Crystal	Space group	System	Theory	Remark	Result
ordered Sn₀.₅Ge₀.₅S₀.₅Se₀.₅	R3m	at 1.5 gigapascals	MACE-MPA-0 (machine-learned potential)	-	volume 23 Å³ per atom
cuprous phosphate (Cu₃PO₄)	P3̄m1	-	r2SCAN+D3(BJ)	doubtful	direction-averaged hole mass mh (harmonic mean) 2.547 m₀